Calculated properties

| Formula | Symmetry | Case | Theory | Remark | Result |
|---|---|---|---|---|---|
| YZrP2 | R-3m | neutral Zr interstitial, 28-atom cell | OFR2 | - | electronic density of states near the Fermi level (within about 0.4 eV) 0.392 states/eV per atom |
| Pb2VTi5O | Cm | - | PBEsol | - | electronic density of states near the Fermi level (within about 0.4 eV) 0.916 states/eV per atom; ΔE_mix vs. P-3m1 Ti6Pb2O and P-3m1 V6Pb2O -4.089 meV atom⁻¹ |
| Co8NbMg3 | P3m1 | - | r2SCAN+rVV10 | - | electronic density of states near the Fermi level (within about 0.4 eV) 0.848 states/eV per atom; spin polarisation of the electronic states near the Fermi level -49.08 %; maximum local spin moment 1.853 Bohr magnetons |
| AgCu2Al | P4mm | neutral Al vacancy, 32-atom cell | PBEsol | - | electronic density of states near the Fermi level (within about 0.4 eV) 0.288 states/eV per atom |
| Ga2In4N5As | P1 | neutral Ga interstitial, periodic cell with 24 atoms | r2SCAN+SOC | doubtful: a label or description may not fit the structure that was computed | electronic density of states near the Fermi level (within about 0.4 eV) 0.146 states/eV per atom |
| AlV2ScO6 | R3 | neutral Sc-on-Al antisite defect, periodic cell with 40 atoms | PBEsol | - | electronic density of states near the Fermi level (within about 0.4 eV) 0.456 states/eV per atom; spin polarisation of the electronic states near the Fermi level 96.13 %; total magnetization of the cell 16 Bohr magnetons; maximum local spin moment 1.553 Bohr magnetons |
| InPd4Ca2Sb3 | P-4m2 | neutral Sb-on-Ca antisite defect, periodic cell with 30 atoms | PBEsol | - | electronic density of states near the Fermi level (within about 0.4 eV) 0.461 states/eV per atom |
| Al4NiRh3 | P4/mmm | substitutional Ir impurity at the Rh site (14-fold site), 1 of 12 replaced | vdW-DF-C09 | - | electronic density of states near the Fermi level (within about 0.4 eV) 0.360 states/eV per atom |